Simulation summary

Re3TaTi2 in P-3m1 | r²SCAN | magnetic moment 0.00 μB/atom
Tc16Zr4MgSc3 in P3m1 | r²SCAN | density 8.61 g/cm³ | energy above competing phases 6 meV/atom | cohesive energy 6.00 eV/atom | states at Fermi level 1.03 per eV per atom